Simulation summary

Within r²SCAN with HSE06 band edges, a vacant Al site in α-LiAlSi₂O₆ is found to have a number of unpaired electrons (q = -2) of 1 and a number of unpaired electrons (q = -3) of 0.00.
A (010)-oriented surface of AgCuGeSe₃ (space group Cc, No. 9) (terminated by a half layer of Ag₂Se₂, with CuGe beneath) was studied in r2SCAN, where its γ_surf equals 0.4 J/m^2.
Within r2SCAN, the (11-1) surface of MgWO4 (space group P2/c) (ending in O over O and MgWO2, from the bulk band edges) is found to have an electron affinity (EA) of 4.8 eV.
Br migration by the vacancy mechanism in Nd3Si2S8Br (space group C2/c) (charge: -1, path: the easiest) was studied in HSE06 on a learned potential's paths, where its activation energy for migration equals 1.56 eV.
A (100)-oriented surface of AgHg₂AlS₄ (space group I4̄2m, No. 121) (terminated by 2 S, with AgHg₂Al beneath) was studied in r2SCAN, where its directionally averaged tensile surface stress equals -0.5 N/m.
Within r²SCAN with HSE06 band edges, S on Ge's site in Ag2GeS3 (space group Cmc21) (in the growth that favours it most) (remark: further charges may be stable) is found to have an E_f(q = +1, EF = E_VBM) of 1.32 eV, an E_f(q = 0, EF = E_VBM) of 1.15 eV, an E_f(q = -1, EF = E_VBM) of 2.21 eV and an E_f(q = -2, EF = E_VBM) of 3.79 eV.
Al on Be's site in Zn3BeS4 (space group I-42m) (in the growth that favours it most) was studied in r²SCAN with HSE06 band edges (remark: further charges may be stable), where its E_f(q = +1, EF = E_VBM) equals -2.10 eV and its E_f(q = -1, EF = E_VBM) equals 5.25 eV.
A self-trapped hole (STH) in Ge₃SeS₂ (space group P2₁/m, No. 11) was studied in r²SCAN+rVV10 (remark: no self-trapped carrier was found), where its self-trapping energy EST equals 0.00 eV.
Within r²SCAN+rVV10 with HSE06 band edges, Te vacancy in Sr3TeS2 (space group Immm) (remark: further charges may be stable) is found to have a free-to-bound emission linewidth at 300 K (electron capture in charge state +2) of 0.38 eV.
Within HSE06, a vacant Ta site in LiTaO₂ (space group P6₃/mmc, No. 194) is found to have a (2-/3-) defect level above the top of the valence band of 2.19 eV and a (2-/3-) defect level below the bottom of the conduction band of 0.50 eV.
Within PBE0, a B–Li defect pair (B_Al–Li_Al) in wurtzite AlN (remark: the host may rearrange around B_Al–Li_Al(+1)) is found to have a (1+/0) defect level above the top of the valence band of 1.04 eV.
A Co substitutional on Lu in LuBi₃O₆ (space group R3̄, No. 148) (Wyckoff 3a (0, 0, 0), at the chemical potential limit that most favors the defect) was studied in r²SCAN with HSE06 band edges (remark: further charges may be stable; Its formation energy is below zero at every Fermi level, so either the crystal takes up this defect in bulk, or a competing phase that would limit it isn't listed), where its E_f(q = +2, EF = E_VBM) equals -1.65 eV, its E_f(q = +1, EF = E_VBM) equals -1.13 eV, its E_f(q = 0, EF = E_VBM) equals -0.29 eV, its E_f(q = -1, EF = E_VBM) equals 1.43 eV and its E_f(q = -2, EF = E_VBM) equals 4.59 eV.
Within HSE06, a vacant Mg site in ordered Mg₀.₁₂₅Zn₀.₈₇₅Se (space group F4̄3m, No. 216) (remark: further charges may be stable) is found to have a (3+/2+) defect level above the top of the valence band of 0.04 eV, a (3+/2+) defect level below the bottom of the conduction band of 2.45 eV, a (2+/0) defect level above the top of the valence band of 0.47 eV, a (2+/0) defect level below the bottom of the conduction band of 2.01 eV, a (0/1-) defect level above the top of the valence band of 0.77 eV and a (0/1-) defect level below the bottom of the conduction band of 1.72 eV.
Zn₃InGaO₆ (space group R3m, No. 160) was studied in r2SCAN, where its closest Ga–O contact distance equals 1.90 Å, its closest Zn–O contact distance equals 1.95 Å and its closest In–O contact distance equals 2.18 Å.
The (110) surface of Co9Si4B2 (space group I-42m) (ending in half a plane of CoSi2 over 2 Co) was studied in r2SCAN, where its surface relaxation Δz of the outer Co atoms (relative to the slab center, outward positive) equals -0.22 Å and its surface relaxation Δz of the outer Si atoms (relative to the slab center, outward positive) equals -0.03 Å.
Within r2SCAN, the (111) surface of Cu3SiO4 (space group I-42m) (ending in O over 2 Cu) is found to have a workfunction of 5.2 eV.
Within r2SCAN, a random mixed crystal of TiSi₁₋ₓBₓ (x = 0.25) (space group Pnma, No. 62) is found to have a heat of mixing of 72.5 meV per atom, an interaction parameter Ω of 0.774 eV per shared site, a calculated density of 4.33 g/cm3 and a departure of the cell volume from Vegard's law (positive if larger) of 0.8 %.
O vacancy in PdSeO3 (space group P21/m) (site 4f at 0.3 0.54 0.29) was studied in r²SCAN+rVV10 with HSE06 band edges, where its (0/1-) defect level above the top of the valence band equals 2.36 eV and its (0/1-) defect level below the bottom of the conduction band equals 0.48 eV.
Within r2SCAN, S on O's site next to Y on Hf's site in monoclinic HfO2 (space group P21/c) (remark: the host may rearrange around S_O–Y_Hf(+5); S_O–Y_Hf(+5) may not be converged; a level of S_O–Y_Hf may be missing) is found to have a metastable (5+/4+) defect level above the top of the valence band of 1.08 eV.
O vacancy in α-NbO2 (space group I41/a) (site 16f at 0.12 0.01 0.26) was studied in DD-RSH-CAM (remark: further charges may be stable; The perfect crystal gains by a distortion that a defect or a carrier set off in another calculation, so it is probably unstable at 0 K, and these numbers are for the undistorted form), where its zero-phonon transition energy for hole capture by the q = 0 defect equals 0.80 eV, its lattice relaxation energy for hole capture by the 0 charge state equals 0.35 eV, its average vibrational quantum for hole capture by a center of charge 0 equals 60 meV, its classical activation energy for non-radiative capture of a hole by the defect with charge 0 equals 0.15 eV, its luminescence band maximum for radiative capture of a hole by the defect with charge 0 equals 0.45 eV and its spectral width of the emission at T = 300 K (h⁺ capture, initial q = 0) equals 0.37 eV.
Within r2SCAN, a (112̄0)-oriented surface of Sc₈Se (space group P6̄2m, No. 189) (terminated by 2 Sc, with Sc beneath) is found to have a workfunction of 3.4 eV.
Within r²SCAN+U, a neutral vacant O site in double perovskite Sr₂NiTeO₆ (space group C2/m, No. 12) (4i site at (0.26, 0, 0.2), O-rich conditions) is found to have a defect formation enthalpy ΔHf of 3.6 eV.
Within r²SCAN+rVV10, a (011̄8)-oriented surface of ordered Hg₀.₅Cd₀.₅S (space group R3m, No. 160) (terminated by HgS (out of HgCdS₂), with HgCdS₂ beneath, from the bulk band edges) is found to have an electron affinity (EA) of 5.6 eV.
A (110)-oriented surface of Ta₄FeP (space group P4/mcc, No. 124) (terminated by a half layer of Ta, with Ta, FeP, Ta, 2 Ta and Ta beneath) was studied in r2SCAN, where its Fe magnetic moment (topmost sites, within atomic spheres) equals 0.44 Bohr magnetons.
A (010)-oriented surface of CsOH·2H₂O (space group Pca2₁, No. 29) (O-terminated, with H beneath, from the bulk band edges) was studied in r2SCAN, where its electron affinity (EA) equals 0.6 eV.
Within r²SCAN+rVV10, InTaOBr₂Cl₂ (space group C2, No. 5) is found to have a formation energy from the elements of -1.6 eV per atom.
A Ni substitutional on Ca in inverse perovskite Ca₃SnO (under the most favorable growth conditions for the defect) was studied in r²SCAN with HSE06 band edges (remark: further charges may be stable), where its energy of defect formation with the Fermi level at the gap centre equals 1.75 eV.
Within r²SCAN with HSE06 band edges, interstitial Ti in ordered Hf₀.₈₇₅Ti₀.₁₂₅O₂ (space group P1, No. 1) (remark: further charges may be stable) is found to have a spectral width of the emission at T = 300 K (h⁺ capture, initial q = +3) of 0.66 eV.
A (111)-oriented surface of EuGe₂ (space group Cmmm, No. 65) (Ge-terminated, with Eu beneath) was studied in r2SCAN, where its Eu magnetic moment (topmost sites, within atomic spheres) equals 6.81 Bohr magnetons.
Within r²SCAN with HSE06 band edges, Zn vacancy in Zn4B6O13 (space group I-43m) is found to have a number of unpaired electrons (q = +2) of 2, a number of unpaired electrons (q = +1) of 1, a number of unpaired electrons (q = -1) of 1 and a number of unpaired electrons (q = -2) of 0.00.
Within r²SCAN+U, a random mixed crystal of Y₂Mo₀.₅Ti₁.₅O₇ (space group Fd3̄m, No. 227) is found to have an average Mo–O bond length of 2.03 Å and an average Ti–O bond length of 1.96 Å.
Within r2SCAN, migration of the Ni interstitial in garnet Y₃Al₅O₁₂ (charge state 0) (remark: this method missed its lab check) is found to have a migration barrier in all three dimensions of 0.64 eV.